First-principles data

CuAlSiTe4 (space group I-4) / r2SCAN+rVV10 / magnetic moment: 0.0 μB/atom